Calculated properties

According to r²SCAN, the (201) surface of chromium zirconium nitride (Cr4ZrN5) [C2/m] has a workfunction of 3.61 eV. According to r2SCAN+rVV10, the (11-1) surface of platinum telluride (PtTe4) [C2/m] has a workfunction of 4.64 eV. At the r²SCAN level, the (112) surface of praseodymium silicide (PrSi2) [I4_1/amd] shows a workfunction of 3.84 eV. According to r2SCAN+rVV10, the (010) surface of KZr16Ge16Sb8Te8 [Cmmm] has a workfunction of 3.00 eV.